First-principles data

The (110) surface of 3C-SiC [F-43m] (7.7 Å film, hydrogen-capped) was studied in PBE (remark: doubtful: it includes the strain energy of another functional's geometry), where its surface energy γ relative to the bulk crystal and gas-phase H2 equals -0.162 J/m². trigonal Si3GeSn2(11-20) [No. 156] (film thickness: 8.4 Å, termination: H) was studied in MACE-MPA-0 (machine-learned potential), where its surface energy γ relative to the bulk crystal and gas-phase H2 equals 0.148 J/m². tetragonal Si5C(100) [No. 119] (film thickness: 7.1 Å, termination: H) was studied in LDA (remark: doubtful: it includes the strain energy of another functional's geometry), where its surface energy γ relative to the bulk crystal and gas-phase H2 equals -0.558 J/m². trigonal GeSi2(11-20) [No. 156] (film thickness: 7.8 Å, termination: H) was studied in LDA (remark: doubtful: it includes the strain energy of another functional's geometry), where its surface energy γ relative to the bulk crystal and gas-phase H2 equals 0.150 J/m². diamond cubic Si(110) (film thickness: 5.8 Å, termination: H) was studied in PBEsol (remark: doubtful: it includes the strain energy of another functional's geometry), where its surface energy γ relative to the bulk crystal and gas-phase H2 equals 0.179 J/m². monoclinic Sn2SiGe3(010) [No. 8] (film thickness: 6.4 Å, termination: H) was studied in PET-OMat-S (machine-learned potential), where its surface energy γ relative to the bulk crystal and gas-phase H2 equals 0.256 J/m². Within PET-OMAD-S+D3(BJ) (machine-learned potential), orthorhombic Ge2Si(100) [No. 31] (film thickness: 7.8 Å, termination: H) is found to have a surface energy γ relative to the bulk crystal and gas-phase H2 of 0.473 J/m². rhombohedral GeSi3(11-20) [No. 160] (film thickness: 9.7 Å, termination: H) was studied in PBEsol, where its surface energy γ relative to the bulk crystal and gas-phase H2 equals 0.220 J/m². Within PBEsol, orthorhombic SnSi2Ge3(010) [No. 44] (film thickness: 6.1 Å, termination: H) is found to have a surface energy γ relative to the bulk crystal and gas-phase H2 of 0.266 J/m². cubic SnGe(110) [No. 216] (film thickness: 8.7 Å, termination: H) was studied in MACE-MPA-0 (machine-learned potential), where its surface energy γ relative to the bulk crystal and gas-phase H2 equals 0.374 J/m². Within LDA, tetragonal SnSi2(100) [No. 119] (film thickness: 4.1 Å, termination: H) (remark: doubtful: it includes the strain energy of another functional's geometry) is found to have a surface energy γ relative to the bulk crystal and gas-phase H2 of 0.179 J/m². The (10-10) surface of SnSi3 [P-3m1] (7.0 Å film, hydrogen-capped) was studied in revTPSS (remark: doubtful: it includes the strain energy of another functional's geometry), where its surface energy γ relative to the bulk crystal and gas-phase H2 equals 0.091 J/m². Within SCAN, wurtzite SiGe(10-10) [No. 186] (film thickness: 16.9 Å, termination: H) (remark: doubtful: it includes the strain energy of another functional's geometry) is found to have a surface energy γ relative to the bulk crystal and gas-phase H2 of 0.225 J/m². The (100) surface of Si3Ge2Sn [Imm2] (8.0 Å film, hydrogen-capped) was studied in PBEsol, where its surface energy γ relative to the bulk crystal and gas-phase H2 equals 0.246 J/m². Within r2SCAN, 4H-Ge(0001) [No. 194] (film thickness: 6.7 Å, termination: H) (remark: doubtful: it includes the strain energy of another functional's geometry) is found to have a surface energy γ relative to the bulk crystal and gas-phase H2 of 0.261 J/m². Within optB88-vdW, the (10-11) surface of lonsdaleite (C) (film thickness: 12.5 Å, termination: H) (remark: doubtful: it includes the strain energy of another functional's geometry) is found to have a surface energy γ relative to the bulk crystal and gas-phase H2 of -0.649 J/m².